r²SCAN+U+rVV10 gives SrCaCuO2I2 (#107) a shear elastic modulus of 25 GPa and a modulus of elasticity in tension of 63 GPa.